Simulation summary

crystal, space group, system, theory, remark, result
CaF6GaLi, "P312, #149", "neutral F_i, 27-atom cell", HISS, doubtful, computed widest gap near the Fermi level 5.170 eV
SrCaPtCuAl4, Pm, -, r2SCAN+SOC, -, density of states within about 0.4 eV of the Fermi level 0.392 states/eV per atom
sodium trifluorocuprate, "Pnma, #62", "(100) face, 8.3 Å film", HSE, -, largest spin moment on one atom 0.836 μB
nickel, "Fm-3m, #225", "Sn_Ni, 1 in 27", GGA-PBEsol, -, density of states within about 0.4 eV of the Fermi level 1.501 states/eV per atom; spin polarisation near the Fermi level -58.32 %; largest spin moment on one atom 0.640 μB
BiMg2O6P, "Cmcm, #63", -, HSE, -, lattice constant a 7.813 Å; lattice constant b 11.99 Å; lattice constant c 5.277 Å
rock-salt tantalum(IV) carbide, "Fm-3m, #225", "Ge_C, 1 in 27", PET-MAD-S 1.6 (machine-learned potential), -, substitution energy 3.4 eV
MnO4Pd, "C2/m, #12", "free-standing 2D crystal, 2 layers", PBEsol+DMFT, not the ground state, largest lasting moment of a d shell in the paramagnet 2.946 μB; largest instantaneous moment of a d shell 3.147 μB
GaMnRuTa, "F-43m, #216", "(110) face, 4.3 Å film", DFT-LDA, doubtful: it includes the strain energy of another functional's geometry, surface energy 2.6 J/m²
Pb2SeSnTe2, "P3m1, #156", -, HSE, -, lattice constant a 4.487 Å; lattice constant c 11.01 Å; density 7.505 g/cm³; mean distance to the nearest neighbour 3.131 Å; shortest distance between two atoms 3.076 Å
Ag2BiPd5, "C2/m, #12", "neutral Ag_Pd (next to 4 Ag, 2 Bi and 6 Pd), 32-atom cell", DFT-LDA, -, density of states within about 0.4 eV of the Fermi level 0.461 states/eV per atom
FeNi, -, "film with its surfaces parallel to the (110) planes, about 9 Å thick ({100} on the underlying cubic axes), with Co for the outermost Fe", GGA-PBEsol, -, density of states within about 0.2 eV of the Fermi level 1.014 states/eV per atom; spin polarisation near the Fermi level -74.00 %; largest spin moment on one atom 2.618 μB
GaOY3, "Cmcm, #63", -, r2SCAN-L, -, density of states within about 0.4 eV of the Fermi level 0.716 states/eV per atom
AlCu2InTe4, "I-4, #82", "(100) face, 12.2 Å film", PET-OMat-S (machine-learned potential), -, surface energy 0.5 J/m²
V5Au, Cmmm, "Ag substituting for Au, 1 in 4", HISS, -, density of states within about 0.4 eV of the Fermi level 0.561 states/eV per atom
Ga2Ir3Zn, "P4/mmm, #123", "(110) face, 8.5 Å film", GGA-PBEsol, -, density of states within about 0.2 eV of the Fermi level 0.541 states/eV per atom
As2GeRb2, "Ibam, #72", "neutral Va_As, 30-atom cell", r²SCAN, -, net spin moment of the cell 1 μB; largest spin moment on one atom 0.163 μB